Calculated properties

additional Ga atom in organosilicate glass (SiCOH) containing one CH3 group for every three Si, charge +2, mean over cells' lowest sites by r2SCAN meta-GGA (remark: this method missed its lab check; the glass is a bond-switching model) → distance from Ga to its nearest atom 2.01 Å